DFT results

Pt3In2 (P63/mmc, #194), Fe atom occupying an In lattice site (Fe_In) (site 3 of 3), 1 in 16 / r2SCAN meta-GGA / substitution energy 1.40 eV